{"formula": "tetragonal NiSe", "sg": "P42/mmc, #131", "case": "uniaxial strain ε = +1.5% along [001]", "xc": "LDA", "remark": "doubtful: the average over energy may be far from the value at the Fermi level itself, and can even change the other way", "DOS near EF (about ±0.2 eV) [states/eV per atom]": 0.717}